(100) rubidium copper trichloride surface in I4/mcm, tetragonal, 10.5 Å thick film by r2SCAN => average nearest-neighbor distance 2.462 Å, film thickness measured between the outermost atomic centers 10.13 Å, shortest nearest-neighbor distance 2.174 Å
(100) SnSeTe surface in C2/m, monoclinic, 11.6 Å thick film by PBEsol (remark: doubtful: the cell's symmetry or starting geometry may have kept it from a lower structure) => average nearest-neighbor distance 2.739 Å, film thickness measured between the outermost atomic centers 9.518 Å, shortest nearest-neighbor distance 2.622 Å